First-principles data

formula, space group, system, method, remark, result
"short-circuited WN/wz-GaN/WN heterostructure (N-terminated electrodes, all layers (0001)-oriented)", -, "8 cation planes thick, NiAs-type WN strained to fit the film, abrupt single-domain model, at the interface that the polarization points away from", r2SCAN+rVV10, not checked against measurements; an electrode reconstructed, interface distance d from the film's terminal cations to the electrode's first atomic layer 3.28 Å; buckling of the first electrode layer 0.33 Å; areal charge density σ of the nearer electrode half from Bader analysis 2.83 e/nm²; average atoms-in-molecules (AIM) charge q(N) of the film's outermost nitrogen -1.51 e; largest outward offset of the film's N from its terminal cation layer 0.73 Å
clean W(110) surface, -, "isopropoxodimethylaluminium adsorbed on a full inhibitor layer of acetic acid (bound by AcOH → C2H3O2* + ½ H2; 7.4 per nm²), less one molecule per cell,, 1.48 nm² cell", r2SCAN+rVV10, "not checked against measurements; a better pose may have been missed; the adsorbed precursor has a lower state, perhaps behind a barrier", "molecular adsorption energy, E(surface + molecule) − E(surface) − E(molecule) -0.46 eV"
gaseous ZnH(iPr)⁺, -, "doublet, cation of: hydrido(isopropyl)zinc", ωB97X-D3(BJ), -, ZPE correction 2.629 eV
amorphous In-Ga-Zn oxide (In:Ga:Zn = 4:1:1), -, "O atom (bonded to 3 In and 1 Ga; 3.19 Å from the defect) at interstitial H (charge -1; as H on metal; nearest metals In at 1.7 Å, In at 2.1 Å, In at 3.1 Å, Ga at 3.2 Å and Ga at 3.4 Å)", LAK on r2SCAN geometries, "such values missed their lab check; a learned potential made the glass; usually not the lowest form at this charge; the sign means little, as η is near 1", ¹⁷O quadrupole coupling C_Q (eQV_zz/h) -3.18 MHz
reaction Rh(cod)* → Rh(cyclo[CCH2CH2CHCHCH2CH2CH])* + H* on Rh(211), -, "cod: 1,5-cyclooctadiene", harmonic transition-state theory on r2SCAN+rVV10//rev-vdW-DF2, the same calculation in rev-vdW-DF2 missed its lab check on barriers; the slab's lower magnetic state isn't used, "log10(kf/s⁻¹) at 200 °C 11.6; log10(kf/s⁻¹) at 300 °C 11.8; log10(kf/s⁻¹) at 400 °C 11.9; log10(k_rev/s⁻¹) at 300 °C, per site at unit coverages 8.6"
reaction HF + Sc(OH)2(NHSc(OH)2(H2O))(H2O) → Sc(OH)2(NH2)(H2O) + ScF(OH)2(H2O) in water, -, "undissociated molecules at 1 mol/L in pure water, no explicit solvent", DLPNO-CCSD(T)/CBS//B3LYP-D4 plus ωB97M-V/SMD solvation, checked against only a few measurements; the continuum hydrates HF too weakly, free energy of reaction ΔGr (T = 25 °C) -110.7 kJ/mol
single Ni atom on free-standing graphene with a six-atom vacancy (one ring removed) whose 6 edge atoms are each terminated by one F, -, where it lands, r2SCAN+rVV10, this method missed its lab check, perpendicular distance from the mid-plane of the sheet 1.67 Å
α-cristobalite SiO2(101) with 4.9 F per nm², -, "etch step (*O)SiF3 + *Si-F → *O-*Si + SiF4(g) (SiF4 leaving, with a neighbour's F; once the site has reacted with 2 HF), 1.63 nm² cell", r2SCAN+rVV10, not checked against measurements, reaction energy excluding product desorption 2.67 eV
4H-SiC, "P63mc, No. 186", "Na replacing C, 4H polytype, hexagonal (h) C site, charge +3, Na relaxed off the site, like an interstitial beside a vacancy, no free-carrier scattering, 1e20 defects/cm³", PBEsol (partly with r2SCAN force constants) + T-matrix and Boltzmann transport, "the same calculation in r2SCAN missed its lab check on dopants that give free carriers; from a small supercell, whose images affect the defect strongly; rough, as a distortion around the defect is nearly unstable", mean phonon-defect scattering rate τ⁻¹ at 2 THz from the mass perturbation VM alone 0.013 ns⁻¹; mean phonon-defect scattering rate τ⁻¹ at 3 THz from the mass perturbation VM alone 0.067 ns⁻¹; mean phonon-defect scattering rate τ⁻¹ at 4 THz from the mass perturbation VM alone 0.23 ns⁻¹; mean phonon-defect scattering rate τ⁻¹ at 6 THz from the mass perturbation VM alone 1.5 ns⁻¹; mean phonon-defect scattering rate τ⁻¹ at 8 THz from the mass perturbation VM alone 9.0 ns⁻¹; mean phonon-defect scattering rate τ⁻¹ at 12 THz from the mass perturbation VM alone 5.5 ns⁻¹
P-doped amorphous SiO2 (PSG) with eight Si atoms for every P atom (simulation cell Si32P4O74), -, "one CH4 molecule, at one cell's lowest site, centred 3.19 Å from the nearest atom of the undisturbed glass, closest contact H to O 2.63 Å, at rest", r2SCAN+rVV10, the glass is a bond-switching model, 7th highest harmonic frequency of the guest (host atoms fixed) 1310 1/cm; 8th highest harmonic frequency of the guest (host atoms fixed) 1310 1/cm; 9th highest harmonic frequency of the guest (host atoms fixed) 1300 1/cm; 10th highest harmonic frequency of the guest (host atoms fixed) 200 1/cm; 11th highest harmonic frequency of the guest (host atoms fixed) 150 1/cm; 12th highest harmonic frequency of the guest (host atoms fixed) 110 1/cm
amorphous In2O3 (a-In2O3), -, "In atom (neighbours O at 2.11, 2.13, 2.13, 2.20 and 2.27 Å; nearest metal In at 3.19 Å; 2.39 Å from the defect) at an O vacancy (charge +2; the missing O was bonded to 4 In; nearest metals In at 2.2 Å, In at 2.4 Å, In at 2.4 Å, In at 2.7 Å and In at 4.0 Å)", r2SCAN, "not checked against measurements; a learned potential made the glass; without the cell's charged background, about 0.2 eV higher per unit of positive charge; with the core hole its sign may differ", "In 1s binding energy shift in the initial-state approximation, relative to the In mean in the pristine film 0.31 eV; initial-state In 1s core-level shift (CLS) from the same atom's binding energy in the pristine structure 0.21 eV"
low-density amorphous InGaZnO4 (4.75 g/cm³), -, "Ga atom (bonded to 4 O; 3.76 Å from the defect) at an O vacancy holding two H (charge +2; as one H on metal and a hydroxyl; the missing O was bonded to 1 In and 3 Zn; nearest metals Zn at 1.9 Å, In at 1.9 Å, Zn at 2.0 Å, Zn at 3.1 Å and Zn at 3.2 Å)", r2SCAN, such values missed their lab check; a learned potential made the glass, ⁷¹Ga quadrupolar coupling constant C_Q -7.7 MHz; quadrupolar asymmetry 0.74
gas-phase reaction Ru(hfac)2 + H2O → Ru(OH)(hfac) + Hhfac, -, hfac: hexafluoroacetylacetonato, transition-state theory on r2SCAN-D4//PBE0-D3(BJ), not checked against measurements; the saddle lies below the separated products; a ground state's spin is unsure; a lower saddle may have been missed; the barrier from the reactants' complex may be much higher, common logarithm of the pseudo-unimolecular rate constant in s⁻¹ at 200 °C with the co-reactant at 100 Pa -9.1; common logarithm of the pseudo-unimolecular rate constant in s⁻¹ at 300 °C with the co-reactant at 100 Pa -7.1; common logarithm of the pseudo-unimolecular rate constant in s⁻¹ at 400 °C with the co-reactant at 100 Pa -5.6
m-HfO2, -, "Ni at an interstitial site, charge +3, spin 1/2, about C1 symmetry, nucleus: Ni with 4 O at 1.83 Å and 2 Hf at 2.56 to 2.61 Å, part of the defect and with the most spin", r2SCAN on HSE06 geometries, "transition-metal guests' couplings missed their lab check; much of the isotropic part may be the PAW potential's error; the orbital term is left out, and may be large", A_iso(⁶¹Ni) -127 MHz
"intermediate 2 of the Si(NH2)2F-NHSiH3 + HF reaction (Si–N cleavage, aqueous, silicon nitride cluster model)", -, "1 further explicit water, etchant at 1 mol/L, associative path; at this point: adduct", ωB97M-V/SMD//B3LYP-D4, -, Wiberg index of the scissile Si–N bond to the leaving group 0.38; IAO partial charge of the central Si 1.86 e; net atomic charge of the leaving N from IAO population analysis -0.94 e
amorphous In-Ga oxide (In:Ga = 1:5), -, "O vacancy (charge +1; the missing O was bonded to 1 In and 2 Ga; nearest metals Ga at 1.8 Å, In at 2.0 Å, Ga at 2.5 Å, Ga at 3.4 Å and Ga at 3.5 Å)", HSE06, not checked against measurements; a learned potential made the glass, energy above the average of the two neighbouring charge states (positive values indicate a form that is never stable) -0.10 eV